DFT results

Be on Ga's site next to C on O's site in β-Ga2O3 (space group C2/m) (charge 0, spin 1/2, on the Ga site with 4 O at a mean 1.84 Å and the O site with 3 Ga at a mean 1.87 Å, about C1 symmetry, nucleus: Ga with 4 O at 1.83 to 1.87 Å, 4.75 Å from the atom with the most spin) was studied in PBEsol on HSE06 geometries (remark: this charge is never the stable one; the isotropic part lacks core polarization), where its ⁶⁹Ga isotropic hyperfine coupling equals 29.9 MHz and its Ga-69 dipolar hyperfine constant A_dip (A∥ = A_iso + 2A_dip) equals 1.57 MHz.
A C atom (bonded to 3 H and N; one of 8 alike) of intact adsorbed Ti(NMe2)4 on clean Mo(110) (0.89 nm⁻² coverage) was studied in RPBE ΔSCF on r²SCAN+rVV10 geometries (remark: not checked against measurements; the hole is probably overscreened in this small cell; a charge-transfer final state, so the main line may lie higher), where its core-level C 1s binding-energy shift (relative to C bonded to 3 H and N in gaseous Ti(NMe2)4, a mean over 8 such atoms, after adding the adsorbate-free surface's work function) equals -0.12 eV.
Within harmonic transition-state theory on RPBE//rev-vdW-DF2, the decomposition of adsorbed Ni(PF3)4 to adsorbed Ni(PF3)3 and PF3 over Ni/Si-terminated NiSi(111) with 13.0 preadsorbed silicon atoms per square nanometer (1.54 nm² of surface per periodic cell) (remark: the surface itself rearranges; the search may have missed a lower arrangement of the layer) is found to have a log₁₀ of the surface reaction probability per collision from the gas phase at 300 °C of -16.5.
Within r²SCAN on HSE06 geometries, a defect pair of nitrogen at the oxygen position and the oxygen vacancy in cubic yttrium oxide (charge 0, spin 1/2, about C1 symmetry, nucleus: Y with 4 O at 2.19 to 2.38 Å and 1 N at 2.20 Å, 3.71 Å from the atom with the most spin) (remark: hardly checked against measurements for such a metal; the orbital term is left out, and may be large; the isotropic part lacks core polarization) is found to have a ⁸⁹Y isotropic hyperfine coupling constant of -14.6 MHz and an anisotropic ⁸⁹Y hyperfine parameter b (A∥ = a + 2b) of -4.06 MHz.
The recoil ejection of AlF from the surface of initially clean Al(100) surface with F at a coverage of 3.1 × 10¹⁴ cm⁻² (simulated at 0 K in a 1.27 nm² cell, one trajectory: AlF (3 Al-F bonds to the surface, Al 1.62 Å below the highest atom) kicked as a whole along the outward normal with 8.665 eV, the departing fragment being the kicked atoms plus any ligands held on them, less any that have broken away) was studied in r²SCAN molecular dynamics, where its peak retarding force on the leaving fragment equals 6.47 eV/Å and its rise of the departing fragment at the peak restoring force equals 0.76 Å.
An In atom (bonded to 6 O; 2.88 Å from the defect) at interstitial H (charge -1; as a hydroxyl; nearest metals In at 2.6 Å, In at 2.7 Å, In at 2.7 Å, In at 2.8 Å and In at 2.9 Å) in In2O3 with an amorphous structure was studied in r²SCAN (remark: such values missed their lab check, which had only other elements; a learned potential made the glass; it may ionize in a larger cell; metals trap two of the electrons, and in HSE06 such forms are almost never as stable as charge +1; includes a lasting rearrangement of the glass), where its ¹¹⁵In nuclear quadrupole coupling constant (C_Q) equals -181 MHz and its EFG tensor asymmetry equals 0.76.
A Ga atom (neighbours O at 1.86, 1.87 and 1.93 Å; H at 1.53 Å; nearest metal Ga at 2.81 Å; 1.53 Å from the defect) at interstitial H (charge -1; as H on metal; nearest metals Ga at 1.5 Å, Zn at 2.2 Å, Ga at 2.7 Å, Ga at 3.0 Å and Ga at 3.3 Å) in gallium zinc oxide (amorphous, 5 Ga per 1 Zn) was studied in LAK ΔSCF on r²SCAN geometries (remark: not checked against measurements; a learned potential made the glass; usually not the lowest form at this charge; includes a lasting rearrangement of the glass; without the cell's charged background, about 0.2 eV higher per unit of positive charge), where its Ga 2p XPS binding energy shift vs. the mean over Ga atoms in the defect-free film equals -0.02 eV.
Within HSE06 on r²SCAN+rVV10 geometries, Zr-doped layered hexagonal AlN with charge-compensating cation vacancies (Zr on 6.25%, vacancies on 2.08% of cation sites), layers held flat (on a wurtzite-phase (0001) template at -1% epitaxial strain, single quasirandom Al44Zr3N48 supercell) (remark: this method missed its lab check) is found to have a calculated energy band gap (counting any defect levels) of 3.58 eV.
polar orthorhombic (Pca21) ZrO2 with Y on 6.25% of the cation sites and Mo on 3.12% of the cation sites (zero stress, one Zr29Y2MoO64 special quasirandom structure (SQS)) was studied in HSE06, where its average low-frequency dielectric constant at constant strain equals 26.3, its static dielectric constant along the long a axis at fixed strain equals 21.6, its strain-clamped static dielectric constant ε_bb equals 28.4 and its static relative permittivity ε_r along the polar c-axis at constant strain equals 28.9.
Within HSE06, a defect pair of carbon at the oxygen position and a copper interstitial in quartz (silica) (space group P3221) (total magnetic moment 2 μB for q = +1 and 1 μB for q = 0) (remark: the spin is unsure; such energies were too low in their lab check) is found to have a vertical optical emission energy, conduction band to defect, charge +1 before capture of 3.30 eV, a vertical optical ionization energy, electron to the conduction band, initial charge state 0 of 5.75 eV, a vertical emission energy for recombination of a valence band hole with the defect in charge state 0 of 2.07 eV and an optical ionization energy (vertical) for hole detrapping from charge +1 of 4.52 eV.
Within r²SCAN on r²SCAN+rVV10 geometries, a free-standing (110) film of 4 cation layers cut from rutile (P42/mnm) SnO2 (2×1 cell, with 2 HF taken up on each face per 43 Å² cell) (remark: not checked against measurements) is found to have a surface energy per unit area (mean of both faces, relative to the crystal and free HF at 0 K) of -0.23 J m⁻², an E_rel (refs. bulk P42/mnm rutile and free HF, 0 K) of -78.3 meV per cation and an energy of adsorption on the initially bare film, per HF (negative when energetically favoured) of -2.062 eV.
HCOOH(ads) → CHOH(ads) + O(ads) on acetylacetonate-covered Rh(111) (1.9 ligands/nm²) (1.57 nm² cell, acac: acetylacetonate) was studied in rev-vdW-DF2 (remark: not checked against measurements), where its reaction energy E_rxn, non-interacting separate adsorbates equals 0.20 eV.
Within PBE0-D3(BJ)//ωB97X-D3(BJ), gaseous Sn(MeCp)2 (name: bis(methylcyclopentadienyl)tin) (remark: not checked against measurements) is found to have a vertical ionization potential of 7.39 eV, an adiabatic ionization potential with rearrangement of the cation of 6.89 eV, an AEA (anion rearranges) of 0.36 eV and a vertical detachment energy of the isomerized anion of 1.40 eV.
a freestanding hexagonal BN monolayer with one B atom replaced by Ga and one H atom adsorbed next to it was studied in rev-vdW-DF2 (remark: the conduction band edge is a weakly bound state; such values missed their lab check), where its (+/0) level's depth below the conduction band minimum equals 4.08 eV and its (0/-) level's depth below the conduction band minimum equals 2.54 eV.
Within r²SCAN on r²SCAN+rVV10 geometries, an N atom (bonded to N and O) of intact adsorbed N2O on pristine monoclinic HfO2(001) (0.95 nm⁻² coverage) (remark: the surface is metastable, as it has a lower form) is found to have a Bader atomic charge q(N) in the electronic ground state of 0.23 e.
Within ωB97X-D3(BJ), the pre-reaction complex of the gas-phase protolysis Rh(NH2)2Cl + NH3 → Rh(NH2)3 + HCl (multiplicity: singlet) is found to have a r_H–Cl (bond formed during the reaction) of 2.63 Å and a Mayer bond order of the new H–Cl bond made by the reaction of 0.03.